| compound | symmetry | method | remark | result |
|---|---|---|---|---|
| trivanadium pentoxide(01-2) slab | P-1 | r2SCAN+U | with the H2O split | adsorption energy E_ads of H2O on a surface metal or metalloid cation -1.60 eV; cation-site adsorption energy of H2O relative to that of NH3 -0.21 eV |
| ScNiSi3 | Cmmm | r²SCAN | - | net magnetization 0.00 μB/atom |